Computed values

hybrid DFT (HSE06) gives YVSe2Te2 (space group P-6m2, hexagonal) a largest on-site spin moment of 2.150 Bohr magnetons.
hybrid DFT (HSE06) gives La2FeScO6 (space group P4/mmm, tetragonal) (at 20 GPa) a largest on-site spin moment of 1.833 Bohr magnetons.
DFT (LDA) gives MgMnTe2 (space group P-4m2) (-1.2% uniaxial strain along [001]) a largest on-site spin moment of 3.979 Bohr magnetons.
DFT-PBEsol predicts that CdMnTe2 (space group Cm, monoclinic) (+3.6% uniaxial strain along [010], other dimensions held) has a largest on-site spin moment of 4.159 Bohr magnetons, a strain energy of 7.867 meV per atom and a uniaxial stress σ (positive in tension) of 2.211 GPa.
hybrid DFT (HSE06) predicts that Mo4AlS8 (space group F-43m, cubic) has a largest on-site spin moment of 0.239 Bohr magnetons.
PBE+U predicts that EuFe2Pt4Ga6 (space group Immm, orthorhombic) has a largest on-site spin moment of 6.710 Bohr magnetons.
DFT-PBE gives YNdO3 (space group P3m1, trigonal) (at 8 GPa) (remark: doubtful: the cells may be in different spin or electronic states, so their differences needn't come from the stated change) a largest on-site spin moment of 2.813 Bohr magnetons.
PBE+U predicts that Mn11NiO16 (space group P2) has a largest on-site spin moment of 4.560 Bohr magnetons.
PBE+U gives NaFeP3O9 (space group P-6c2, hexagonal) a largest on-site spin moment of 3.780 Bohr magnetons.
DFT (r2SCAN) gives SrMnSbF (space group P4/nmm, tetragonal) a largest on-site spin moment of 4.096 Bohr magnetons.
DFT (r2SCAN) gives Fe2Co2Al2O9 (space group Pbam, orthorhombic) a largest on-site spin moment of 3.990 Bohr magnetons.
mBJ gives ZnNi3O4 (space group R-3m, rhombohedral) (-2% biaxial strain in the (0001) plane) a largest on-site spin moment of 1.718 Bohr magnetons.